Simulation summary

According to r2SCAN+rVV10//rev-vdW-DF2, the reaction 11/2 Al(N(CH3)2)3(g) + Ni(CH2CHCH2)Cp(g) → NiAl3(s) + 5/2 AlCp(g) + 12 CH3NCH2(g) + 9/2 HCN(g) + 16 H2(g) (remark: this method missed its lab check, putting depositions too far uphill) has a reaction energy (electronic) of 33.38 eV, a free energy change of the reaction at 200 °C, 1 bar of each gas of 9.37 eV, a free energy change of the reaction at 300 °C, 1 bar of each gas of 5.32 eV and a free energy change of the reaction at 400 °C, 1 bar of each gas of 1.24 eV.